Calculated properties

ωB97M-V//r2SCAN+rVV10 gives the reaction Mg(C2H5)2* → Mg vacancy + Mg(C2H5)2(g) at a top Mg atom (originally bonded to 5 F) on (110) surface of MgF2 (1.58 nm² cell) (remark: not checked against measurements) a ΔE_des of the etch product of 3.08 eV.

HSE06 ΔSCF on r2SCAN+rVV10 geometries predicts that an O atom (bonded to C, and to 2 Hf of the surface) of intact adsorbed hexafluoroacetylacetone (enol) on clean m-HfO2(001) (coverage 0.95 per nm²) (remark: its lab check passed, but had no case like this; the surface is metastable, as it has a lower form; at best metastable, as a reacted form is lower; a bond of the surface opens) has a BE(O 1s) relative to E_vac of the surface prior to adsorption (single-line experimental calibration) of 537.93 eV and an O 1s chemical shift referenced to the substrate's own O 1s line of 1.89 eV.